Calculated properties

Crystal	Symmetry	Theory	Field gradient Vzz (V) [×10²¹ V/m²]	Field gradient's asymmetry (V)	Quadrupole coupling size (V) [MHz]	Highest NQR line (V) [MHz]
rhombohedral Ni3Sn2V(PO4)6	No. 146	r2SCAN+U	-9.33	0.00	11.7	2.51